Formula, Symmetry, Method, DFT (RPBE) adsorption energy for H* [eV], OH adsorption energy (RPBE) [eV], Energy of adsorption of H minus that of OH using the Hammer–Hansen–Nørskov revised PBE (RPBE) functional [eV]
Ta3WB4(001) surface, "Amm2, No. 38", RPBE, -0.10, -0.37, 0.28